First-principles data

CoPtSi4 (space group P4/mmm, No. 123), at 12 GPa / PBEsol / volume per atom: 13.3 Å^3/atom
AlIrMnTa (space group F-43m, No. 216), uniaxial strain ε = +1.5% along [111] / HSE06 / computed energy gap: 0.91 eV